DFT results

In₂AlP₂Sb [Imm2, no. 44], (010) face, 8.6 Å film by CHGNet 0.3.0 (machine-learned potential) -> surface energy 0.2 J/m²
TiGeO4 [Pmn21], (100) surface, 7.3 Å film by rigid-ion Morse (force field) -> surface energy 2.4 J/m²
CuZr₂ [C2/m, no. 12], (110) face, 12.0 Å film by GGA-PBEsol -> surface energy 1.9 J/m²
fcc Ru, (110) face, 8.1 Å film by SevenNet-0 (machine-learned potential) -> surface energy 3.1 J/m²
Ni₂CuSn [Ama2, no. 40], (100) face, 4.2 Å film by BLYP (remark: doubtful: it includes the strain energy of another functional's geometry) -> surface energy 0.4 J/m²
In₄AlP₃Sb₂ [Cm, no. 8], (010) face, 8.5 Å film by SevenNet-0 (machine-learned potential) -> surface energy 0.4 J/m²
beta-Ge₃N₄ [P6₃/m, no. 176], (0001) face, 4.7 Å film by MACE-MPA-0+D3(BJ) (machine-learned potential) -> surface energy 2.0 J/m²
InGaO3 [R-3], (0001) surface, 14.1 Å film by PBE+D3(BJ) (remark: doubtful: it includes the strain energy of another functional's geometry) -> surface energy 1.4 J/m²
rock-salt NbC, (001) face, 6.7 Å film by LDA (remark: doubtful: it includes the strain energy of another functional's geometry) -> surface energy 1.9 J/m²; vs experiment: NbC (Fm-3m): mean surface energy 2.35 J/m²
RuRh [R3̄m, no. 166], (112̄0) face, 4.0 Å film by PW91 (remark: doubtful: it includes the strain energy of another functional's geometry) -> surface energy 2.5 J/m²
FeAl [Pm3̄m, no. 221], (110) face, 4.0 Å film by GGA-PBEsol -> surface energy 2.1 J/m²
Y2OTe2 [P-6m2], (11-20) surface, 4.0 Å film by r²SCAN (remark: doubtful: it includes the strain energy of another functional's geometry) -> surface energy 0.6 J/m²
Cu₂CdSnO₄ [C2/m, no. 12], (010) face, 6.5 Å film by GGA-PBEsol -> surface energy 0.8 J/m²
Si₂CGe [P3m1, no. 156], (112̄0) face, 5.2 Å film by optB88-vdW (remark: doubtful: it includes the strain energy of another functional's geometry) -> surface energy 0.7 J/m²
Fe₂PtPd [Pmmm, no. 47], (110) face, 8.8 Å film by GGA-PBE -> surface energy 1.7 J/m²
ordered Zr₀.₅Ti₀.₅N [C2/m, no. 12], (010) face, 14.0 Å film by GGA-PBEsol -> surface energy 2.7 J/m²
AuIn [P4/mmm, no. 123], (110) face, 5.3 Å film by PBE+rVV10L (remark: doubtful: it includes the strain energy of another functional's geometry) -> surface energy 0.6 J/m²
Ir, (001) face, 15.3 Å film by SevenNet-l3i5 (machine-learned potential) -> surface energy 2.7 J/m²
Te [Pm3̄m, no. 221], (001) face, 9.6 Å film by PET-OMat-S (machine-learned potential) -> surface energy 0.0 J/m²
MnCo [P-6m2], (11-20) surface, 6.1 Å film by LDA (remark: doubtful: it includes the strain energy of another functional's geometry) -> surface energy 4.2 J/m²
NiCu₅ [P4/mmm, no. 123], (110) face, 3.6 Å film by MACE-MPA-0 (machine-learned potential) -> surface energy 1.5 J/m²
ordered CdS₀.₆Te₀.₄ [I4̄m2, no. 119], (100) face, 4.4 Å film by GGA-PBE -> surface energy 0.2 J/m²
ordered Cd₀.₂₅Zn₀.₇₅O [P3m1, no. 156], (112̄0) face, 8.2 Å film by MACE-MPA-0 (machine-learned potential) -> surface energy 0.7 J/m²
Ni3Cu3Al2 [R-3m], (11-20) surface, 6.1 Å film by EAM (force field) -> surface energy 1.4 J/m²